First-principles data

DFT-r2SCAN gives Co4BC (space group Fdd2) (remark: doubtful: the cell and its end members may not have kept one structure) an alloy formation enthalpy from the Pnnm parent compounds Co2C and Co2B of 54.22 meV atom⁻¹.

DFT-r2SCAN gives Co8BC3 (space group C2/m) (remark: doubtful: the cell and its end members may not have kept one structure) an alloy formation enthalpy from the Pnnm parent compounds Co2C and Co2B of 7.445 meV atom⁻¹.